| compound | symmetry | case | functional | density of states within about 0.2 eV of the Fermi energy [states/eV per atom] | Fermi velocity averaged over the Fermi surface [10⁵ m/s] |
|---|---|---|---|---|---|
| MoW | Cmmm, orthorhombic | keeping the TaMo lattice | DFT (LDA) | 0.544 | 7.526 |